Computed values

NiSi (nickel monosilicide) (Pnma), freestanding 1.17-nm-thick (010)-oriented thin film, thickness: 7 atomic layers, adsorbate: Cl (ordered, top side only), coverage: 3.5 atoms/nm² by r2SCAN -> density of states at the Fermi energy per conductor atom 0.301 states/(eV atom)
Ru (ruthenium) (P63/mmc), manganese atoms randomly occupying ruthenium lattice sites, 3.1 defects per 100 lattice sites, initialized ferromagnetically by LDA on PBEsol geometries -> DOS at E_F 0.87 states/(eV atom)
NiAl (nickel monoaluminide) (Pm-3m), antimony atoms randomly occupying aluminum lattice sites, defect-to-lattice-site ratio 11.8:100, corresponding to 24% of the aluminum positions by r²SCAN on PBEsol geometries (remark: a cell changed shape, which a film might not allow) -> DOS at E_F 0.34 states/(eV atom)
Pd2Al3 (P-3m1), free-standing 0.44 nm diameter [10-10] nanowire, 7 atoms per repeat, as Al4Pd3 by PBEsol on rescaled r²SCAN geometries (remark: partly reconstructed from the ideal cut; run without spin, though it may be magnetic) -> DOS at E_F 0.626 states/(eV atom)
RuAl (ruthenium aluminide) (Pm-3m), indium atoms randomly occupying ruthenium lattice sites, defect-to-lattice-site ratio 2.8:100, corresponding to 6% of the ruthenium positions by r²SCAN on PBEsol geometries -> DOS at E_F 0.67 states/(eV atom)
PtSi (platinum silicide) (Pnma), suspended 0.95 nm diameter [001]-oriented nanowire, 28 atoms per unit cell, composition Pt14Si14 by r2SCAN (remark: partly reconstructed from the ideal cut) -> electronic DOS per atom at the Fermi energy (smearing applied, Fermi energy in the bandgap) 0.305 states/(eV atom)
AlIr (Pm-3m), freestanding 5.08-nm-thick (110)-oriented thin film, number of atomic layers N = 24 by PBEsol + non-self-consistent spin-orbit coupling on rescaled r²SCAN geometries -> DOS at E_F 0.209 states/(eV atom)
a-Ru24W36N40, amorphized by a melt-quench cycle by r²SCAN on PBEsol geometries (remark: a learned potential made the glass) -> density of states at the Fermi energy N(E_F) 0.45 states/(eV atom)
TiSi2 (titanium disilicide) (Fddd), chromium atoms randomly occupying titanium lattice sites, starting from ferromagnetic order, with defects on 36% of titanium positions, or 11.9 out of 100 sites in the crystal by PBEsol -> DOS at E_F 0.45 states/(eV atom)
Mo (molybdenum) (Im-3m), tungsten atoms randomly occupying molybdenum lattice sites, 25.0 for every 100 atomic sites of the perfect crystal by r²SCAN on PBEsol geometries -> DOS at E_F 0.48 states/(eV atom)
MoSi2 (I4/mmm), randomly placed Mo atoms on Si sites, 3.2 per 100 lattice sites, or 5% of the Si sites, begun with parallel moments by LDA on PBEsol geometries (remark: relaxed without spin) -> DOS at E_F 0.24 states/(eV atom)
AlCu3 (Pmmn), suspended 0.76 nm diameter [100]-oriented nanowire, a shorter than b, 16 atoms per repeat, as Al4Cu12 by r2SCAN -> DOS at E_F 0.211 states/(eV atom)